Calculated properties

[r2SCAN+rVV10] ordered HgTe₀.₈S₀.₂ [#160]: mean atomic volume = 32.8 Å^3/atom